{"formula": "BiIn4Te3", "sg": "I4/mmm", "case": "wavelength: 633, thickness: 10", "xc": "r²SCAN+rVV10, for the best-conducting or the mean polarisation", "remark": "above a zero of ε1 at 1.38 eV that is too damped to count", "energy of the lowest-lying plasmon mode for the most conducting or the mean polarization [eV]": 14.02}
{"formula": "Ag2ZnGeTe4", "sg": "I-4", "xc": "HSE06 with independent particles, at long wavelengths", "HSE06 independent-particle birefringence in the long-wavelength limit": 0.011, "n(0) (HSE06, IPA)": 3.00}
{"formula": "scandium niobium carbide (ScNb3C4)", "sg": "Pm-3m, No. 221", "xc": "r2SCAN", "G-modulus [GPa]": 206, "modulus of elasticity [GPa]": 497}
{"formula": "Mg2HgS3", "sg": "Cmc21", "xc": "r2SCAN", "cell volume per atom [Å3/atom]": 23.7}
{"formula": "samarium gold oxide (Sm3AuO6)", "sg": "P-1, No. 2", "xc": "r²SCANh", "ε_inf": 4.48, "frequency of the lowest Γ-point optical mode [1/cm]": 68, "highest optical phonon frequency for q → 0 including the nonanalytic term [1/cm]": 686}
{"formula": "Ag2HgSiSeS3", "sg": "Cm", "xc": "r²SCAN+rVV10", "G-modulus [GPa]": 15, "modulus of elasticity [GPa]": 40}
{"formula": "(01-12) Hf6ON surface", "sg": "R-3, No. 148", "xc": "r2SCAN", "surface energy per unit area [J/m²]": 2.22}
{"formula": "CdGa4Sb4Se", "sg": "R3m", "xc": "r2SCAN", "net spin moment [μB/atom]": 0.00}
{"formula": "hafnium vanadium fluoride (HfVF6)", "sg": "Fm-3m, No. 225", "case": "(100)-oriented surface", "xc": "r2SCAN", "valence band maximum below the vacuum level [eV]": 4.71}
{"formula": "Y2O2Te", "sg": "I4/mmm, No. 139", "case": "start: r²SCAN", "xc": "G₀W₀@r²SCAN", "smallest direct energy gap from single-shot GW with r²SCAN orbitals and eigenvalues [eV]": 3.61, "energy difference between the lowest direct and fundamental quasiparticle gaps (G₀W₀, r²SCAN starting point) [eV]": 1.34}
{"formula": "Ba-Hg-Sn compound BaHg2Sn2", "sg": "P4/nmm, No. 129", "case": "(001)-oriented surface", "xc": "r2SCAN", "vacuum work function [eV]": 4.09}
{"formula": "Ta6C3N", "sg": "R3, No. 146", "xc": "r2SCAN", "G-modulus [GPa]": 141, "modulus of elasticity [GPa]": 365}
{"formula": "rubidium tungsten selenide (Rb2WSe4)", "sg": "Pnma, No. 62", "xc": "HSE06", "calculated bandgap energy [eV]": 2.00}
{"formula": "Ti-In compound Ti2In", "sg": "P-3m1, No. 164", "xc": "r2SCAN", "cell volume per atom [Å3/atom]": 18.7}
{"formula": "TiRu6P4", "sg": "P-6m2", "xc": "r2SCAN", "rms electron velocity at the Fermi level [10⁵ m/s]": 3.13, "unscreened plasma frequency along a [eV]": 1.76, "plasma frequency ω_p along b [eV]": 1.76, "plasma frequency along the c axis [eV]": 3.99}
{"formula": "sillenite-type Bi12AlO20", "xc": "r2SCAN", "difference in reflectivity between polarization directions at a wavelength of 633 nm [points]": 0, "average interband ε_2 from 800 to 2500 nm": 0.7, "spectrally averaged (700–1350 nm) volume-normalised absorption of a small nanosphere in water [μm² per μm³]": 1.39, "spectrally averaged (400–700 nm) volume-normalised absorption of a small nanosphere in water [μm² per μm³]": 0.6}
{"formula": "samarium manganese aluminum oxide (SmMnAlO5)", "sg": "Pbam, No. 55", "xc": "r²SCAN+U", "ρ [g/cc]": 5.95, "energy above the convex hull of competing phases [meV atom⁻¹]": -38}
{"formula": "neodymium gallium telluride (Nd3GaTe2)", "sg": "Immm, No. 71", "xc": "HSE06", "ρ [g/cc]": 6.80, "energy above the convex hull of competing phases [meV atom⁻¹]": 15}
{"formula": "magnesium vanadium oxide (Mg2VO3)", "sg": "P-3m1, No. 164", "xc": "Boltzmann equation in the hybrid HSE06", "coherence fraction κ_C/κ_L at 300 K (HSE06, BTE) [%]": 0.82, "average fractional linewidth Γ/ω at T = 300 K from the HSE06 phonon BTE [%]": 0.63}
{"formula": "Ti-Nb-Mo compound Ti2Nb3Mo4", "sg": "P-3m1, No. 164", "case": "(0001)-oriented surface", "xc": "r²SCAN+rVV10", "surface energy per unit area [J/m²]": 2.72}
{"formula": "GeSiTe3", "sg": "P21/c, No. 14", "xc": "r²SCAN+D4", "cell volume per atom [Å3/atom]": 33.4}
{"formula": "zirconium copper silicide (Zr2CuSi4)", "sg": "Cmcm, No. 63", "xc": "linear response in r²SCAN", "electron-phonon coupling constant λ": 0.29}
{"formula": "quartz-type BPO4", "sg": "P3121, No. 152", "xc": "r2SCAN", "G-modulus [GPa]": 89, "modulus of elasticity [GPa]": 203}
{"formula": "CaAu4Ge2", "sg": "C2/m", "xc": "r2SCAN", "bulk modulus B [GPa]": 87}